{"formula": "V_N near the Si3N4/GaN interface on the polar faces of GaN", "case": "amorphous Si3N4 on GaN(000-1) (N face), interface no. 2, 1.4 Å from the interface into the Si3N4", "xc": "r²SCAN", "remark": "one site in one model; the same calculation in HSE06 missed its lab check", "Fermi level position above the GaN VBM where the stable charge state changes between +1 and -1 [eV]": 2.13}